Simulation summary

Task: estimate the GGA-PBEsol result for Ba2BN2Br in R-3m, #166.
Answer: mean long-wavelength refractive index 1.962 and n_e − n_o 0.043

Q: What does GGA-PBEsol give for RbLaSSe in R3m?
A: The mean long-wavelength refractive index is 2.261 and the n_e − n_o is -0.303.

Q: What does LDA give for Sr4PBiO in I4mm, #107 (remark: doubtful)?
A: The mean long-wavelength refractive index is 3.073.

Task: estimate the GGA-PBEsol result for magnesium vanadium oxide (MgV2O6) in C2/m, #12 (-0.8% equibiaxial strain in (001)).
Answer: mean long-wavelength refractive index 2.030

Q: What does GGA-PBEsol give for silver magnesium gallium sulfide (AgMg2GaS4) in I-42m, #121?
A: The mean long-wavelength refractive index is 2.325 and the n_e − n_o is -0.076.

Q: What does GGA-PBEsol give for AlCsC2O6 in R-3, #148?
A: The mean long-wavelength refractive index is 1.641 and the n_e − n_o is -0.141.

Task: estimate the GGA-PBEsol result for zinc-blende AlP in F-43m (-1.5% biaxial strain in the (111) plane).
Answer: mean long-wavelength refractive index 2.880 and n_e − n_o 0.024
Experiment gives unstrained AlP (zincblende, F-43m) a refractive index of 3.027 (300 K).

Task: estimate the GGA-PBEsol result for KAg3Se2 in P-3m1.
Answer: mean long-wavelength refractive index 2.458